Crystal & Symmetry & System & Theory & Remark & Result & measured \\
\hline
scandium indium sulfide (Sc3InS6) & R3 & - & r2SCAN+rVV10 & - & G-modulus 35 GPa; Young's modulus of elasticity 92 GPa & - \\
Ga2Si2O7 & C2/c & - & DFT (r2SCAN) & - & atomic volume 11.0 Å^3/atom & - \\
BiAl(BO3)2 & R-3 & - & the RPA on formation and cohesion (on r2SCAN's orbitals) & - & RPA formation energy -2.52 eV atom⁻¹; E_coh (RPA) 5.69 eV atom⁻¹ & - \\
Hf2NbIn intermetallic & Fm-3m & - & DFT (r2SCAN) & - & calculated density 11.42 g/cm³; E_hull (compound itself excluded from the hull) 93 meV atom⁻¹; cohesive energy E_c 5.48 eV atom⁻¹; density of states at the Fermi energy 0.76 per eV per atom & - \\
titanium aluminum carbide (Ti8AlC4) & P6_3/mmc & double counting: fixed, bands: r2scan, kelvin: 600 & r2SCAN+DMFT at 600 K with a fixed double counting, paramagnetic & - & charge gap of the paramagnetic DMFT solution 0.0 eV; m*/m_DFT from DMFT 1.14; DMFT local moment μ_loc (instantaneous) 1.553 μB & - \\
magnesium chromium selenide (MgCr2Se4) & Fd-3m & - & hybrid DFT (HSE06) & - & calculated minimum vertical gap between the valence and conduction bands 2.16 eV & - \\
AgIn3Sb2Te2 & Fmm2 & no spin & DFT (r2SCAN) & - & heat of formation -0.28 eV atom⁻¹ & - \\
Fe2Cd intermetallic & Fd-3m & - & DFT (r2SCAN) & - & calculated density 8.40 g/cm³; E_hull (compound itself excluded from the hull) 249 meV atom⁻¹; cohesive energy E_c 3.22 eV atom⁻¹; density of states at the Fermi energy 0.71 per eV per atom & - \\
cochromite (CoCr2O4) & - & - & DFT (r2SCAN) & - & maximum local magnetic moment 2.42 μB; magnetization 0.49 T; energy change from FM to the most stable non-FM ordering -83 meV per magnetic atom & saturation moment per atom = 0.0257 μB (spinel, 4 K) \\
(100) HfSiO4 surface & I4_1/amd & - & DFT (r2SCAN) & - & surface energy σ 1.16 J m-2 & - \\
ZnC5PO3NH6Cl2 & P2_1/c & - & r2SCAN+D4 & - & net spin moment 0.00 μB/atom & - \\
nickel iridium oxide (NiIrO4) & P2/c & - & DFT (r2SCAN) & with spin-orbit coupling & E_hull (compound itself excluded from the hull) 55 meV atom⁻¹ & - \\
lithium iron gallium oxide (Li4Fe3GaO8) & R-3m & - & r2SCAN+U & - & heat of formation -2.00 eV atom⁻¹ & - \\
scandium indium nitride (Sc2InN) & P6_3/mmc & - & DFT (r2SCAN) & - & G-modulus 75 GPa; Young's modulus of elasticity 183 GPa & - \\
zirconium lead oxide (Zr5Pb3O) & P6_3/mcm & - & DFT (r2SCAN) & - & calculated density 9.84 g/cm³; E_hull (compound itself excluded from the hull) 39 meV atom⁻¹; cohesive energy E_c 5.32 eV atom⁻¹; density of states at the Fermi energy 0.60 per eV per atom & - \\
Ca2SbH & Cmcm & - & diffusion Monte Carlo on cohesion (with LDA's fixed nodes) & - & DMC atomization energy per atom 3.16 eV atom⁻¹ & - \\